* tetragonal zinc chromite in I4$_{1}$/amd, #141, $\mathrm{v_{Cr}}^{×}$, 28-atom cell: r²SCAN net spin moment of the cell 2.002 μB, largest spin moment on one atom 2.843 μB
* trigonal Al$_{3}$P$_{2}$As in P3m1, #156, $\mathrm{v_{As}}^{×}$, 24-atom cell: r²SCAN (remark: doubtful: the moment doesn't fit the electron count, so bands are partly filled on this k-mesh) net spin moment of the cell 0.778 μB, largest spin moment on one atom 0.057 μB
* monoclinic La$_{2}$HfWO$_{8}$ in Pc, #7, $\mathrm{v_{La}}^{×}$ (site 1 of 2), 24-atom cell: GGA-PBE net spin moment of the cell 2.998 μB, largest spin moment on one atom 0.540 μB
* trigonal HfZrS$_{3}$Se in P3m1, #156, $\mathrm{As_{S}}$ (site 1 of 3), 1 in 12: PBE+D3(BJ) (remark: doubtful) net spin moment of the cell 0.240 μB, largest spin moment on one atom 0.044 μB